Within PET-MAD-S 1.6 (machine-learned potential), SnGe4Se2Te3 [Cm] (remark: without LO-TO splitting) is found to have an ω_max(Γ) of 193 cm^-1.

Within SevenNet-l3i5 (machine-learned potential), neutral Se_S in ordered AlSe0.5S0.5 [P-6m2] (relative to the pure elements, supercell of 32 atoms) (remark: doubtful: it includes the strain energy of another functional's geometry) is found to have a formation energy of 0.38 eV.